Computed values

At the HSE level, interstitial O near the a-Al2O3/a-InGaZnO4 interface (2.3 Å into the amorphous Al2O3 from interface 1, bonded to 1 Al + 1 In + 1 O at charge +1, bonded to 2 Al + 1 In at charge -2) (remark: one site in one model; this method missed its lab check) shows an isotropic O-17 hyperfine coupling of the atom with the most spin (charge state +1) of -54.9 MHz. At the HSE level, a Ga vacancy with added 3 H near the interface of amorphous Al2O3 on amorphous InGa3Zn2O8 (2.2 Å into the amorphous InGa3Zn2O8 from interface 1) (remark: one site in one model; this method missed its lab check) shows an isotropic O-17 hyperfine coupling of the atom with the most spin (charge state +1) of -86.3 MHz. According to HSE, a Ga vacancy with added 2 H near the interface of amorphous SiO2 on amorphous InGaZnO4 (model 2) (2.4 Å into the amorphous InGaZnO4 from interface 1) (remark: one site in one model; this method missed its lab check) has an isotropic O-17 hyperfine coupling of the atom with the most spin (charge state +3) of -42.6 MHz.